formula & symmetry & theory & modulus of rigidity (G) [GPa] & Young modulus [GPa] & negative ratio of transverse to axial strain & theoretical density [g cm⁻³] & bulk modulus under hydrostatic loading [GPa] & A^U \\
\hline
triclinic Tl2Mn(H2P2O7)2·2H2O & P-1 & r2SCAN+U & 10.8 & 27.9 & 0.30 & 3.72 & 21.6 & 2.3 \\
PtRhTe4 & P2/m & r2SCAN+rVV10 & 32.9 & 83.4 & 0.27 & 9.14 & 53.4 & 1.1 \\
tetragonal Cs3Re2OCl10 & I4/mmm & r2SCAN+rVV10 & 8.6 & 22.4 & 0.29 & 4.02 & 18.1 & 0.87 \\
tetragonal V3Mn4Fe & P4/mmm & r²SCAN & 72.6 & 173 & 0.19 & 6.81 & 90.3 & 0.28 \\
La3B2N3 & P2/m & r²SCAN & 68.6 & 170 & 0.24 & 6.31 & 105 & 0.76 \\
orthorhombic MgB2C2 & Cmce & r²SCAN & 112 & 274 & 0.22 & 2.44 & 144 & 5.3 \\
Ca5VO6 & C2/m & r2SCAN+U & 85.4 & 208 & 0.22 & 3.68 & 125 & 0.07 \\
Fe(BF4)2 & C2/m & r2SCAN+U+rVV10 & 11.2 & 28.6 & 0.28 & 3.06 & 14.9 & 5.3 \\
orthorhombic VW & Imma & r²SCAN & 74.4 & 203 & 0.37 & 13.4 & 254 & 0.47 \\
orthorhombic Ti6SiC4 & Cmcm & r²SCAN & 149 & 359 & 0.21 & 4.66 & 205 & 0.11 \\
orthorhombic Ba2La2Mn4O11 & Cmmm & r2SCAN+U & 84.1 & 212 & 0.26 & 6.40 & 145 & 0.10 \\
PbFe3O(PO4)3 & P21/m & r2SCAN+U & 42.8 & 111 & 0.30 & 4.50 & 85.2 & 0.94 \\